Simulation summary

amorphous mixed oxide of indium, gallium and zinc in the atomic proportions 1:4:1, Ga atom (bonded to 5 O at 1.85 to 2.16 Å), no defects, quench #3 by r²SCAN (remark: such values missed their lab check; a learned potential made the glass) → NQCC C_Q for Ga-71 -13.0 MHz, EFG tensor asymmetry 0.40
amorphous Ga-Zn oxide (Ga:Zn = 1:5), Ga atom (bonded to 4 O; 2.86 Å from the defect) at an O vacancy holding one H (charge +1; as H on metal; the missing O was bonded to 2 Ga and 1 Zn; nearest metals Ga at 1.7 Å, Zn at 2.0 Å, Ga at 2.9 Å, Zn at 3.1 Å and Ga at 3.4 Å) by HSE06 on r2SCAN geometries (remark: such values missed their lab check; a learned potential made the glass) → NQCC C_Q for Ga-71 -19.1 MHz
non-crystalline Ga2O3, Ga atom (bonded to 4 O; 3.40 Å from the defect) at interstitial H (charge -1; as a hydroxyl; nearest metals Ga at 2.4 Å, Ga at 2.5 Å, Ga at 2.8 Å, Ga at 3.0 Å and Ga at 3.0 Å) by r²SCAN (remark: such values missed their lab check; a learned potential made the glass; metals trap two of the electrons; includes a lasting rearrangement of the glass) → NQCC C_Q for Ga-71 -20.2 MHz, EFG tensor asymmetry 0.63
amorphous Ga-Zn oxide (Ga:Zn = 1:2), Ga atom (bonded to 4 O; 3.77 Å from the defect) at an O vacancy (charge 0; the missing O was bonded to 1 Ga and 3 Zn; nearest metals Zn at 1.5 Å, Ga at 1.7 Å, Zn at 2.2 Å, Zn at 2.2 Å and Zn at 3.3 Å) by LAK on r2SCAN geometries (remark: such values missed their lab check; a learned potential made the glass) → NQCC C_Q for Ga-71 17.1 MHz
amorphous mixed oxide of indium, gallium and zinc in the atomic proportions 2:1:3, Ga atom (neighbours O at 1.81, 1.82, 1.83 and 2.00 Å; nearest metal In at 2.96 Å; 2.51 Å from the defect) at interstitial H (charge +1; as a hydroxyl; nearest metals Zn at 2.3 Å, Ga at 2.5 Å, Ga at 2.6 Å, In at 2.6 Å and In at 2.9 Å) by HSE06 on r2SCAN geometries (remark: such values missed their lab check; a learned potential made the glass) → NQCC C_Q for Ga-71 27.9 MHz, EFG tensor asymmetry 0.26
gallium zinc oxide (amorphous, 2 Ga per 1 Zn), Ga atom (bonded to 4 O at 1.85 to 1.91 Å), no defects, quench #8 by HSE06 on r2SCAN geometries (remark: such values missed their lab check; a learned potential made the glass) → NQCC C_Q for Ga-71 23.9 MHz
gallium zinc oxide (amorphous, 5 Ga per 1 Zn), Ga atom (bonded to 4 O; 2.33 Å from the defect) at interstitial H (charge +1; as a hydroxyl; nearest metals Ga at 2.3 Å, Zn at 2.3 Å, Ga at 2.7 Å, Ga at 3.0 Å and Ga at 3.6 Å) by r²SCAN (remark: such values missed their lab check; a learned potential made the glass) → NQCC C_Q for Ga-71 11.7 MHz, EFG tensor asymmetry 0.75
amorphous In-Ga oxide (In:Ga = 1:5), Ga atom (bonded to 4 O; 3.83 Å from the defect) at an O vacancy holding two H (charge +2; as one H on metal and a hydroxyl; the missing O was bonded to 3 Ga; nearest metals Ga at 1.8 Å, Ga at 2.1 Å, Ga at 2.1 Å, Ga at 3.1 Å and Ga at 3.6 Å) by r²SCAN (remark: such values missed their lab check; a learned potential made the glass) → NQCC C_Q for Ga-71 -18.5 MHz, EFG tensor asymmetry 0.48